Computed values

diamond cubic Si (Fd-3m), Sn on Si's site next to interstitial C, charge -1, Cs symmetry | HSE06 at r²SCAN's lattice (remark: the defect has a further local mode, which wasn't calculated) | ⟨d(C–Si)⟩ (defect C, 3 neighbors, 64-site cell, 1 k-point) 1.773 Å